Computed values

hydroxylated (-111) surface of monoclinic HfO2 with 2.3 terminal OH/nm² and 2.3 bridging OH/nm², band of the torsion of OH bonded to Hf (mixed with the motion of the slab's own bonds; one mode per cell) at the reacting site before the step O-H* + Hf(OMe)4 → O-Hf(OMe)3* + MeOH, 1.3 nm² surface cell | r2SCAN+rVV10 (remark: such values missed their lab check in r2SCAN+rVV10; less sure, as it couples to atoms that were held) | harmonic frequency ω: 552 cm⁻¹
hydroxylated α-Al2O3(0001), with 15.3 bridging OH per nm², band of the bend of OH bonded to Hf (mixed with the bend of OH bonded to two Al; one mode per cell) at the reacting site after the step O-HfCl3* + H2O → O-HfCl2(OH)* + HCl (earlier: HfCl4 binds at O-H and loses Cl as HCl), 1.4 nm² cell | GGA-PBEsol (remark: such values missed their lab check in r2SCAN+rVV10; the product may have lower forms; less sure, as it couples to atoms that were held) | harmonic frequency ω: 486 cm⁻¹